Computed values

rhombohedral CoTi15S32 (R3m, No. 160) was studied in r2SCAN, where its E_form equals -1.39 eV/atom.